Ag₅Pd₄ in I4/mmm, #139, (001) facet, 6.0 Å slab by PET-OMAD-S (machine-learned potential) -> surface energy γ 1.42 J/m2